DFT results

amorphous HfO₂ film surface with an areal OH density of 6.7/nm², reaction MoO2Cl2 → MoO2Cl* + Cl* at a full inhibitor layer of ethanol (bound by EtOH + OH* → C2H5O* + H2O; 5.9 per nm²), simulation cell cross-section 1.19 nm² | r²SCAN+rVV10 (remark: one patch of a glass that a learned potential made) | q_Bader of the reacting Hf atom at the transition state: 2.64 e | q_Bader of the reacting O atom at the transition state: -1.16 e | q_Bader of the reacting Mo atom at the transition state: 2.57 e | q_Bader of the reacting Cl atom at the transition state: -0.71 e